Simulation summary

| formula | symmetry | system | theory | remark | result |
|---|---|---|---|---|---|
| trigonal TaWMo2P4 | P3m1, No. 156 | - | PW91 | - | density of states within about 0.2 eV of the Fermi energy 0.813 states/eV per atom |
| WTaTe4 | P-6m2 | -1.5% biaxial strain in the (0001) plane | DFT-PBEsol | - | density of states within about 0.2 eV of the Fermi energy 0.580 states/eV per atom |
| Zr4GaAlC2 | P-6m2 | - | DFT (LDA) | - | density of states within about 0.2 eV of the Fermi energy 0.343 states/eV per atom |
| trigonal Ge7C | P3m1, No. 156 | - | revPBE | doubtful | density of states within about 0.2 eV of the Fermi energy 0.073 states/eV per atom |
| orthorhombic ordered WGe0.5Si1.5 | Amm2, No. 38 | - | DFT-PBEsol | doubtful | density of states within about 0.2 eV of the Fermi energy 0.114 states/eV per atom |
| In2SbBr | P-6m2 | - | PBE+D3(BJ) | - | density of states within about 0.2 eV of the Fermi energy 0.444 states/eV per atom |
| monoclinic MoReS4 | Cm, No. 8 | uniaxial [010] strain of -1.2% | DFT-PBEsol | - | density of states within about 0.2 eV of the Fermi energy 0.419 states/eV per atom |
| orthorhombic ordered Zr0.25Hf0.75Si | Pmm2, No. 25 | constrained to the ZrTi3Si4 lattice | DFT (LDA) | - | density of states within about 0.2 eV of the Fermi energy 0.379 states/eV per atom |
| hexagonal niobium nitride (NbN) | P6_3mc, No. 186 | - | BLYP | - | density of states within about 0.2 eV of the Fermi energy 0.308 states/eV per atom; average band velocity magnitude at E_F 3.226 10⁵ m/s |
| tetragonal ordered RuGe0.5Si0.5 | P4/mmm, No. 123 | +1% isotropic strain within the (110) plane | DFT-r2SCAN | - | density of states within about 0.2 eV of the Fermi energy 0.156 states/eV per atom; energy relative to the unstrained structure 2.828 meV per atom; ⟨σ_∥⟩ (tension positive) 3.445 GPa |
| ordered NbSe1.5Te0.5 | - | two-dimensional structure, +3% in-plane biaxial strain | DFT-r2SCAN | - | density of states within about 0.2 eV of the Fermi energy 0.786 states/eV per atom |
| monoclinic AgCuSnSe3 | Cm, No. 8 | - | DFT-PBEsol | doubtful | density of states within about 0.2 eV of the Fermi energy 0.092 states/eV per atom |
| cubic Ag2CdPb | F-43m, No. 216 | - | DFT-PBE | - | density of states within about 0.2 eV of the Fermi energy 0.352 states/eV per atom; average band velocity magnitude at E_F 10.81 10⁵ m/s |
| fluorite-type cobalt disilicide | - | - | DFT-PBEsol | - | density of states within about 0.2 eV of the Fermi energy 0.343 states/eV per atom; average band velocity magnitude at E_F 7.425 10⁵ m/s |
| tetragonal YTaAg3Ga3 | P-4m2, No. 115 | - | DFT-PBE | doubtful | density of states within about 0.2 eV of the Fermi energy 0.487 states/eV per atom |
| orthorhombic TaNbCN | Pmm2, No. 25 | +2.4% biaxial strain in (010), no Poisson relaxation | DFT-PBEsol | - | density of states within about 0.2 eV of the Fermi energy 0.559 states/eV per atom; average band velocity magnitude at E_F 3.608 10⁵ m/s; energy relative to the unstrained structure 30.89 meV per atom; ⟨σ_∥⟩ (tension positive) 17.66 GPa |